In the lab, TaLiO3 (R3c) shows a shear modulus of 92.02 GPa (trigonal, 298 K, Hill average of single-crystal elastic constants), a Young's modulus of 200 GPa (approximate value), a C11 of 228 GPa (single crystal, 298 K, constant field), a C12 of 47 GPa (single crystal, 298 K), a C13 of 81.2 GPa (single crystal, 298 K) and a C33 of 276 GPa (298 K). According to MACE-MPA-0+D3(BJ) (machine-learned potential), ferroelectric TaLiO$_{3}$ (R3c) has a shear modulus (Hill average) of 89.65 GPa, a Young's modulus (Hill average) of 218.1 GPa, an elastic constant C11 of 234.8 GPa, an elastic constant C12 of 54.31 GPa, an elastic constant C13 of 81.78 GPa and an elastic constant C33 of 252.0 GPa.
At the r2SCAN level, the Ti$_\text{Hf}$ defect in trigonal ZrHfN$_{2}$ (P$\bar{3}$m1) (substitution level 1/8) shows a density of states within about 0.4 eV of the Fermi level of 0.261 states/eV per atom.
At the PBEsol level, the V$_\text{Pt}$ (q = 0) defect in cubic AlPtMo$_{6}$ (Pm$\bar{3}$) (supercell of 32 atoms) shows a mean outward shift of the defect site's first shell of neighbours of -0.054 Å and a largest shift of a host atom of 0.055 Å.
At the LDA level, the V$_\text{O}$ (q = 0) defect (site 4 of 4) in orthorhombic Zr$_{2}$PbBaO$_{6}$ (Amm2) (30-atom cell, chemical potentials of the pure elements) (remark: doubtful: it includes the strain energy of another functional's geometry) shows a formation energy of 5.43 eV.
According to PBEsol, hexagonal PdFe (P6$_{3}$/mmc) has a density of states within about 0.2 eV of the Fermi level of 0.877 states/eV per atom, a mean Fermi velocity of 3.528 10⁵ m/s, a spin polarisation near the Fermi level of -68.14 %, a shear modulus (Hill average) of 71.45 GPa, a Young's modulus (Hill average) of 190.8 GPa and an elastic constant C11 of 286.6 GPa.
According to PBEsol, the (11$\bar{2}$0) surface of hexagonal CuNi (P$\bar{6}$m2) (6.2 Å thick film) has a calculated band gap of 0.00 eV.
According to LDA, a slab cut parallel to the (100) plane of MoWGe$_{2}$Si$_{2}$ (around 8 Å in thickness, indices relative to the ordered structure's axes, outermost Ge exchanged for Sn) has a work function of 4.48 eV.
At the LDA level, monoclinic Na$_{3}$HF$_{2}$ (C2/m) shows a calculated band gap of 4.33 eV.
In the lab, TiO2 (anatase, I41/amd) shows an ionisation energy of 7.3 eV (valence band maximum relative to vacuum). At the r2SCAN level, the (010) surface of brookite TiO$_{2}$ (9.3 Å thick film) shows an ionization energy of 8.24 eV.
According to PBEsol, the (010) surface of monoclinic Pd$_{7}$Se$_{2}$ (P2$_{1}$/c) (8.0 Å thick film) has a mean distance to the nearest neighbour of 2.439 Å, a distance between the film's outermost nuclei of 7.641 Å and a shortest distance between two atoms of 2.378 Å.
According to PBEsol, a nanosheet of Ga$_{2}$TeSe has a lattice constant a of 3.907 Å, a mean distance to the nearest neighbour of 2.504 Å, a height between the outermost atoms of 4.893 Å and a mean distance from Se to its 3 nearest neighbours of 2.515 Å.
At the AM05 level, a neutral Co vacancy in CoAl2O4 (Fd-3m) (28-atom cell, from the pure elements) (remark: doubtful: it includes the strain energy of another functional's geometry) shows a formation energy of 1.68 eV.
According to PBEsol, the As$_\text{Ge}$ defect (next to 1 Ge and 3 Sn) in rhombohedral SnGe$_{3}$ (R3m) (substitution level 1/21) (remark: doubtful) has a density of states within about 0.4 eV of the Fermi level of 0.125 states/eV per atom.
At the PBE+D3(BJ) level, a nanosheet of shcherbinaite (V$_{2}$O$_{5}$) (layer number N = 1) shows an ionization energy of 8.80 eV.
At the PW91 level, Ti2SiGe (C2/m) (remark: doubtful: it includes the strain energy of another functional's geometry) shows a formation energy of -0.47 eV/atom.
According to PBEsol, the (001) surface of monoclinic PtCoSi$_{2}$ (P2$_{1}$) (14.4 Å thick film) has a density of states within about 0.2 eV of the Fermi level of 0.352 states/eV per atom.